Computed values

Crystal	Symmetry	Case	Theory	Specific surface energy [J/m^2]
MgNi27Si26	Pm-3m	(210) surface, no spin	r²SCAN	0.8